DFT results

Lu2SbTe (P4/mmm) | WC | formation enthalpy: -1.13 eV atom⁻¹
SnInAgTeSe₃ (No. 1) | SCAN (remark: doubtful: it includes the strain energy of another functional's geometry) | formation enthalpy: -0.37 eV atom⁻¹
Ag₂Sb (No. 15) | SOGGA11 | formation enthalpy: 0.01 eV atom⁻¹
CaGeIn4Se8 (R3m) | TM (remark: doubtful: it includes the strain energy of another functional's geometry) | formation enthalpy: -0.63 eV atom⁻¹
Cd₂ZnGe₃As₆ (No. 5) | vdW-DF-cx (remark: doubtful: it includes the strain energy of another functional's geometry) | formation enthalpy: 0.00 eV atom⁻¹
Bi₃HfHgLa (No. 11) | MACE-MPA-0 (machine-learned potential) | formation enthalpy: -0.38 eV atom⁻¹
Ag₃Pd (No. 221) | PET-OMAD-S (machine-learned potential) | formation enthalpy: -0.04 eV atom⁻¹
BiIn₂Se (No. 166) | PBEsol+SOC (remark: doubtful: it includes the strain energy of another functional's geometry) | formation enthalpy: -0.17 eV atom⁻¹
Zn₂BeS₃ (No. 160) | LDA (remark: doubtful: it includes the strain energy of another functional's geometry) | formation enthalpy: -0.95 eV atom⁻¹
In₆AlAs₆Bi (No. 160) | AM05 (remark: doubtful: it includes the strain energy of another functional's geometry) | formation enthalpy: -0.15 eV atom⁻¹
AlNb₂ (No. 139) | MACE-MPA-0 (machine-learned potential) | formation enthalpy: -0.18 eV atom⁻¹
CuIrRuNb (No. 47) | MACE-MPA-0 (machine-learned potential) | formation enthalpy: -0.23 eV atom⁻¹
Pt3Rh (P63/mmc) | OFR2 (remark: doubtful: it includes the strain energy of another functional's geometry) | formation enthalpy: 0.06 eV atom⁻¹
Bi₂Ga₂Cs₂O (No. 12) | SCAN+rVV10 | formation enthalpy: -0.77 eV atom⁻¹
CdLaMg₄ (No. 123) | AM05+SOC (remark: doubtful: it includes the strain energy of another functional's geometry) | formation enthalpy: -0.08 eV atom⁻¹
magnesium zirconate (MgZrO₃) (No. 148) | r2SCAN | formation enthalpy: -3.37 eV atom⁻¹
TiTaNbRu3 (P3m1) | r²SCAN+SOC | formation enthalpy: -0.47 eV atom⁻¹
GaVTa (No. 74) | HSE06 | formation enthalpy: -0.32 eV atom⁻¹
Ni₂RbCs₃O₄ (No. 38) | BEEF-vdW | formation enthalpy: -1.22 eV atom⁻¹
Ca3AlO (Pm-3m) | SOGGA | formation enthalpy: -1.28 eV atom⁻¹
lead hexafluorozirconate (PbZrF₆) (No. 225) | PBEsol | formation enthalpy: -3.24 eV atom⁻¹
HfAlSe (P4/nmm) | RPA@r²SCAN (remark: doubtful: it includes the strain energy of another functional's geometry) | formation enthalpy: -0.84 eV atom⁻¹
Mg2CdZn3S6 (P3m1) | PBEsol | formation enthalpy: -0.85 eV atom⁻¹
GaCuBeSe₃ (No. 8) | SevenNet-0+D3(BJ) (machine-learned potential) | formation enthalpy: -0.55 eV atom⁻¹